[r2SCAN] orthorhombic AuNiFe [Imm2, No. 44]: mean Bader charge (Fe) = 0.68 e, mean Bader charge (Ni) = -0.04 e, mean Bader charge (Au) = -0.64 e
[r2SCAN+U+rVV10] NiSiF6·6H2O [R-3]: mean Bader charge (Ni) = 1.43 e, mean Bader charge (H) = 0.64 e, mean Bader charge (Si) = 3.41 e, mean Bader charge (O) = -1.22 e, mean Bader charge (F) = -0.86 e
[r2SCAN] tetragonal Au3Cu12Ni [P4/mmm, No. 123]: mean Bader charge (Ni) = -0.06 e, mean Bader charge (Cu) = 0.15 e, mean Bader charge (Au) = -0.58 e
[r2SCAN+rVV10] triclinic C13H13F2IN2 [P-1, No. 2]: mean Bader charge (C) = 0.23 e, mean Bader charge (H) = 0.06 e, mean Bader charge (N) = -1.30 e, mean Bader charge (I) = 0.23 e, mean Bader charge (F) = -0.69 e
[r2SCAN] triclinic W2ZnLi2O8 [P-1, No. 2]: mean Bader charge (Li) = 0.91 e, mean Bader charge (Zn) = 1.45 e, mean Bader charge (W) = 3.09 e, mean Bader charge (O) = -1.18 e
[r2SCAN] orthorhombic PtRu2Ta3 [Cmmm, No. 65]: mean Bader charge (Ta) = 1.18 e, mean Bader charge (Ru) = -1.08 e, mean Bader charge (Pt) = -1.38 e
[r2SCAN] hexagonal Rb2GeF6 [P6_3mc, No. 186]: mean Bader charge (Rb) = 0.93 e, mean Bader charge (Ge) = 2.78 e, mean Bader charge (F) = -0.77 e
[r2SCAN] tetragonal GaRh3Sc4 [P4/mmm, No. 123]: mean Bader charge (Sc) = 1.54 e, mean Bader charge (Rh) = -1.65 e, mean Bader charge (Ga) = -1.24 e